Calculated properties

## Zr5C4Sb [P63/mmc, No. 194]
r2SCAN results
surface energy for the energetically favored orientation and termination: 0.51 J m-2
electron work function for the energetically most favorable surface orientation and termination: 4.98 eV